DFT results

In2MnBr4 (space group Fddd)
functional: r2SCAN+U+rVV10
electron band mass: 0.92 m0

Sr2GeP2 (space group P21/c)
functional: r2SCAN+rVV10
electron band mass: 0.57 m0

Cu3RhBa2Sb4 (space group P-4m2)
functional: r2SCAN
calculated energy gap including spin-orbit interaction: 0.00 eV

LuYV2O8 (space group I-4m2)
functional: r2SCAN
NN V–O separation: 1.70 Å
NN Lu–O separation: 2.27 Å
NN Y–O separation: 2.28 Å

ZrTeS (space group Pm)
functional: r2SCAN+rVV10
real dielectric function ε1(633 nm): 7.9
absorptive part ε2 of the complex permittivity for 633 nm light: 9.6

SnY3Rb3S8 (space group R-3m)
functional: r2SCAN+rVV10
calculated band gap: 1.04 eV

Ba2YNpO6 (space group C2/m)
functional: r2SCAN
magnitude of the spin contribution to the neptunium magnetic moment in the presence of SOC: 1.69 μ_B

Hf3MnCo8 (space group R3m)
functional: r2SCAN
magnetization M: 1.12 Bohr magnetons per atom

ZnPd4Mn (space group C2/m)
functional: r2SCAN
largest on-site spin moment (sphere-integrated): 4.08 μ_B

Sn2La3Ge2 (space group Immm)
functional: r2SCAN
mean imaginary part of the interband dielectric function from 800 to 2500 nm: 29

LiSrSnN (space group I4mm)
functional: r2SCAN
λ_dip (reflectance): 560 nm
reflectance at the dip minimum: 24 %

NpFr2S3 (space group C2/c)
functional: r2SCAN+rVV10 shifted to the HSE06 gap
refractive index at 589 nm normal to the bc plane: 2.05
RI at 589 nm (along b): 2.18
index of refraction along c at a wavelength of 589 nm: 2.81